polar orthorhombic Pca2₁ HfO2 with an O vacancy at the 180° domain wall on (010), with the tetragonal pattern kept and the polar layers in register, at -2% biaxial strain across the polar axis, charge +2, defect at (0.25, 0.75, 0.25) of the non-polar parent's cell, 3-fold O site, one defect per 52 Å² of wall by r2SCAN on r2SCAN+rVV10 geometries (remark: not checked against measurements; the two domains differ here, though by symmetry they shouldn't; the periodic cell distorts the wall's potential step; the wall slides freely from some places; the wall is held partway through a step, so it depends on the defects' spacing; uncorrected for its images' field, which can attract the wall) → energy of attraction between the defect and the domain wall (negative if they repel) 0.690 eV
a Si vacancy near the interface of Si4O5N2 on Si(001), 3.3 Å into the Si from interface 2, at a site bonded to 4 Si by hybrid DFT (HSE06) (remark: one site in one model; includes a wider rearrangement of the stack; the carrier is trapped on other atoms nearby; its rebonding leaves an atom further out short of a bond; not converged with the cell's size; a broken-symmetry spin state; this method missed its lab check) → unrelaxed charge transition level (0 → +1, initial-state geometry) with respect to the valence band top of Si 0.09 eV, relaxation energy after the vertical transition from charge 0 to +1 0.25 eV, mass-weighted displacement ΔQ between charge states +1 and 0 2.1 amu^½ Å
W2N [#141], isolated 0.39 nm thick (001) slab, 6-atomic-layer slab, W-terminated on both sides, unrelaxed spacing of 0.14 Å to the subsurface N layer by DFT (r2SCAN) → density of states at the Fermi level 0.381 states/(eV atom)
(101) surface of α-cristobalite SiO2 with 4.9 Q³ silanols/nm², band of the rock of CH2 bonded to two C (mixed with the C-C stretch of CH2 bonded to two C; the 3rd highest in wavenumber of 5 such; one mode per cell) at the reacting site after the step O-H* + Ir(EtCp)(cod) → O-Ir(cod)* + EtCpH (cod = 1,5-cyclooctadiene), cell area 1.6 nm² by r2SCAN+rVV10 (remark: the product may have lower forms) → fraction of the band's vibrational character from the assigned motion 30 %